Calculated properties

At the r2SCAN level, Zr2TiCu [P4/mmm] shows an in-plane ρ0 × λ (⊥ c) of 14.03 10⁻¹⁶ Ω m² and a ρλ product along [001] of 25.73 10⁻¹⁶ Ω m².

According to r2SCAN, monoclinic indium mercury telluride In2HgTe2 [P21/m] has a mean atomic volume of 31 Å³ per atom.